Calculated properties

## gaseous GaCl2(iPr-amd), name: dichloro(N,N'-diisopropylacetamidinato)gallium
PBE0-D3(BJ)//ωB97X-D3(BJ) results
remark: not checked against measurements
VIE: 8.15 eV
adiabatic ionization potential: 7.82 eV
electron affinity E(optimized neutral) − E(optimized anion): 0.30 eV
vertical detachment energy of the anion: 2.14 eV

## gaseous Mo(CO)5(thf), name: pentacarbonyl(tetrahydrofuran)molybdenum
r²SCAN-D4//ωB97X-D3(BJ) results
remark: not checked against measurements
VIE: 7.62 eV
adiabatic ionization potential: 7.40 eV
EA_v: 0.59 eV
AEA (anion consists of loosely bound fragments): 1.26 eV
VDE of the anion (dissociated into weakly bound fragments): 2.36 eV